Computed values

We ran r2SCAN on monoclinic Pt6Si3Ge (C2/m) and found that its density of electronic states g(E) within roughly 0.4 eV on either side of the Fermi level is 0.342 states/eV per atom.
We ran PBEsol on tetragonal LaZnO2 (P4/mmm) (remark: doubtful: the cell and its end members may not have kept one structure) and found that its mixing enthalpy with respect to F-43m ZnO and F-43m LaO is -216.8 meV/atom.